Computed values

compound & symmetry & system & method & WF [eV] \\
\hline
tetragonal BaCo$_{2}$N$_{2}$ & I4/mcm, No. 140 & (101)-oriented surface, 10.0 Å film & PBEsol & 3.41 \\